SevenNet-l3i5+D3(BJ) (machine-learned potential) predicts that ordered AlP0.4As0.6 (space group R3m, rhombohedral) has a formation energy per atom of -0.5 eV per atom.
DFT-PBEsol predicts that a two-dimensional (2D) nanosheet of HfS5SeSn2 (isotropic in-plane strain of +0.75%) has a strain energy per atom of 0.952 meV/atom and a mean normal membrane stress (tension positive) of 0.628 N/m.
TPSS gives rock-salt HfC (space group Fm-3m) (+2% uniaxial strain along [001], other dimensions held) a density of states within about 0.2 eV of the Fermi energy of 0.142 states/eV per atom, a strain energy per atom of 7.475 meV/atom and an axial stress under uniaxial loading (tensile positive) of 9.547 GPa.
r2SCAN+rVV10 gives Bi2STe2 (space group R-3m, rhombohedral) (remark: without LO-TO splitting) an ω_max(Γ) of 202 cm⁻¹.
MEAM (force field) predicts that MnFe4 (space group I4/mmm) (-1% biaxial strain in the (001) plane) (remark: doubtful: it relaxed to a cell whose proportions differ from the given one's by over 8%) has a mean atomic volume of 12 A^3/atom.
DFT-PBE gives HfTiN (space group Pmn21) (+3.6% uniaxial strain along [010]) a strain energy per atom of 8.261 meV/atom and an axial stress under uniaxial loading (tensile positive) of 5.782 GPa.
DFT-PBE gives ScGa2AlO6 (space group Cm) (at 3 GPa) a unit-cell parameter a of 11.03 Å, a b lattice parameter of 3.026 Å, a cell length c of 6.502 Å, a mass per unit volume of 4.890 g/cm^3, a ⟨dNN⟩ of 1.907 Å and an average distance from the Sc site to its 4 nearest neighbors of 2.014 Å.
DFT (LDA) predicts that BiHf2NaO6 (space group Fm-3m, cubic) has a formation energy per atom of -2.9 eV per atom.
PBE+D3(BJ) gives ordered In0.25Ga0.75S (space group P3m1, trigonal) a mass per unit volume of 4.132 g/cm^3, a ⟨dNN⟩ of 2.401 Å, a unit-cell parameter a of 3.668 Å, a cell length c of 15.60 Å and an average distance from the S site to its 3 nearest neighbors of 2.401 Å.
DFT-PBEsol predicts that LaNiO3Rb (space group Imm2, orthorhombic) (external pressure of 2 GPa) has a mean atomic volume of 14 A^3/atom.
DFT-PBEsol predicts that Li4SrSe2I2 (space group P4/mmm) (remark: without LO-TO splitting) has an ω_max(Γ) of 412 cm⁻¹.
DFT-r2SCAN predicts that InMn2O6Sc (space group P-3m1, trigonal) (treated as non-magnetic) (remark: doubtful: it includes the strain energy of another functional's geometry) has an energy relative to the FM-initialized state of 2207 meV per Mn atom.